Computed values

* ScTi$_{4}$Se$_{8}$ (#5): r2SCAN nearest-neighbour bond length d(Ti–Se) 2.52 Å, nearest-neighbour bond length d(Sc–Se) 2.64 Å